Calculated properties

r2SCAN+rVV10 gives the reaction Zr-O + NH3 → Zr-NH2 + H-O of one molecule with one Zr-O bond in glassy ZrO2 (transition state at one 2.03 Å bond chosen for its low TS energy, attacked Zr coordinated by 7 O, leaving O by 3 Zr at 106° and 110° to that bond) (remark: a learned potential made the glass; other bonds change too; the attacked bond doesn't fully break) a Bader atomic charge Q of the attacked zirconium centre of 2.64 e, a net atomic charge of the leaving O from Bader analysis of -1.31 e, a Bader charge on the N atom of the molecule of -1.41 e and an AIM charge on the hydrogen atom being transferred of 0.57 e.